A neutral sulfur-on-aluminum antisite in AlSnS$_2$ (R-3m, rhombohedral) (28-atom simulation cell) was studied in HLE17, where its DOS near E$_F$ (about ±0.4 eV) equals 0.148 states/eV per atom.

An iron-on-nickel substitution in Ni$_2$Zn$_3$Ge (Fd-3m, cubic) (1 out of 8) was studied in HSE, where its DOS near E$_F$ (about ±0.4 eV) equals 0.233 states/eV per atom, its spin polarization near the Fermi level equals -3.84 % and its maximum spin magnetic moment on a single atom equals 2.799 μB.

InAl$_5$P$_3$As$_3$ (P3m1, trigonal) was studied in GGA-PBEsol, where its DOS near E$_F$ (about ±0.4 eV) equals 0.246 states/eV per atom.

An oxygen-on-carbon substitution (next to 6 Ta) in Ta$_4$VC$_5$ (I4/mmm, tetragonal) (1 out of 25) was studied in HSE (remark: doubtful: the cells may differ in a second way, such as a distortion that only some of them made, so their differences needn't come from the stated change), where its DOS near E$_F$ (about ±0.4 eV) equals 0.299 states/eV per atom.